First-principles data

Ca2SnPtO6 (space group C2/m) | r2SCAN meta-GGA | average bond length from Pt to its 6 closest atoms 2.046 Å | average bond length from Sn to its 6 closest atoms 2.088 Å
PdPtAs₄ (space group P2₁/c) | DFT (PBEsol) | average bond length from Pt to its 6 closest atoms 2.497 Å | average bond length from Pd to its 6 closest atoms 2.495 Å